First-principles data

Stillinger-Weber (force field) predicts that Hg4Zn2S3Se3 [No. 156] (-2.25% equibiaxial strain in (0001)) has an energy relative to the unstrained cell of 8.887 meV/atom and a mean in-plane stress, positive in tension of -2.526 GPa.

optB88-vdW gives HfMoSe2Te2 [No. 187] a volume of 25.4 Å³ per atom.

RPA@r2SCAN gives ZrTaMo2 [No. 225] a formation energy of -0.03 eV per atom.

GGA-PBEsol predicts that tetragonal VIr ([110]–[001] shear strain: +5.4%) has a density of states within about 0.2 eV of the Fermi level of 1.089 states/eV per atom, a mean Fermi velocity of 4.423 10⁵ m/s, an energy relative to the unstrained cell of 20.29 meV/atom and a shear stress of 8.901 GPa.

LDA predicts that B20 cobalt monosilicide has a volume of 10.4 Å³ per atom.

GGA-PBEsol predicts that AlTiTa [No. 129] (in the MgTiTa lattice) has a density of states within about 0.2 eV of the Fermi level of 1.114 states/eV per atom, a Drude plasma energy (mean over directions) of 4.534 eV, a Drude plasma energy (in the basal plane) of 5.274 eV, a Drude plasma energy (along c) of 2.457 eV, a resistivity times mean free path, ρλ (mean over directions) of 9.196 10⁻¹⁶ Ω m² and a resistivity times mean free path, ρλ (in the basal plane) of 6.867 10⁻¹⁶ Ω m².

r²SCAN predicts that ordered Mg0.2Zn0.8Te [No. 119] has a lowest optical phonon at the zone centre (negative if imaginary) of 38.58 cm⁻¹, a mean electronic relative permittivity of 7.161 and a long-wavelength refractive index (mean over directions) of 2.676.

r²SCAN predicts that TiPt6Pd [No. 123] (at 5 gigapascals) has a volume of 14.8 Å³ per atom.